Ti2Si2N4SO (Cm), -1.5% biaxial strain in the (001) plane
functional: PBE
mean atomic volume: 13.1 Å³ per atom